r²SCAN on r²SCAN+rVV10 geometries run on hydrogen-passivated Si0.5Ge0.5(100)-2×1 surface (one H on each dimer atom), W atom (in F5W; bonded to 5 F, and to Si of the surface) of the adsorbed product of the step Si-H* + WF6 → Si-WF5* + HF, coverage 0.82 per nm² (remark: one random arrangement of the alloy; the product may have lower forms; less sure, as electrons probably drifted into a level that the hole pulls down) finished: W Bader charge (core-hole state, incl. hole charge) = 2.33 e, number of electrons gained by the adsorbate on core-hole formation from Bader analysis, which overestimates the charge transfer = 0.96
r2SCAN meta-GGA run on single W impurity atom in fluorosilicate glass (FSG) (SiOF) with 7% F, charge 0, mean over cells' lowest sites (remark: the glass is a bond-switching model) finished: Bader charge of W = 1.18 e, M_tot = 2 Bohr magnetons
r²SCAN on r²SCAN+rVV10 geometries run on bare (110)-oriented tungsten surface, surface W atom (bonded to 10 W, and to Ti and Br of the adsorbate; level with the adsorbate-free surface's top heavy atom; one of 4 alike) beside reacted TiBr4 (split into Br2Ti (on W) and 2 × Br (on W)), coverage 0.88 per nm² (remark: other products may be lower) finished: Bader effective charge of tungsten in the ground state = -0.05 e, W Bader charge (core-hole state, incl. hole charge) = -0.64 e, spread of initial-state W 4f7/2 binding-energy shifts over like sites (maximum minus minimum) = 0.30 eV
r2SCAN meta-GGA run on excess W atom in non-crystalline Si4O5N2, charge +1, mean over cells (remark: a learned potential made the glass; an electronic state is unsure) finished: Bader net charge qB of W at the top of the migration barrier = 1.04 e, M_tot at the migration TS = 2 Bohr magnetons, first-neighbor distance of W at the saddle point for migration = 1.96 Å, saddle-point strain energy of the amorphous network during migration = 4.78 eV
r2SCAN meta-GGA run on 2H-WSe2, Nb_W-V_Se, 2H polytype, at the measured lattice, charge -1 finished: mean QTAIM charge q(W) of 2 atoms 2.5 Å from the centre of the defect = 0.84 e, mean QTAIM charge q(Se) of 2 atoms 2.6 Å from the centre of the defect = -0.64 e, q_Bader(Se) for one atom 2.8 Å from the defect center = -0.61 e, mean QTAIM charge q(Se) of 2 atoms 3.4 Å from the centre of the defect = -0.58 e, mean QTAIM charge q(W) of 2 atoms 3.5 Å from the centre of the defect = 1.05 e, mean QTAIM charge q(Se) of 2 atoms 3.6 Å from the centre of the defect = -0.60 e
r2SCAN meta-GGA run on amorphous Al2O3 layer contacted on both sides by W(110), W atom (bonded to 2 O at 2.18 to 2.45 Å and 8 W at 2.72 to 3.19 Å; in the electrode's outer plane) in a stack (remark: one small model of the interface; the stack has a lower, rebuilt form) finished: Bader atomic charge QB(W) in the electronic ground state = 0.37 e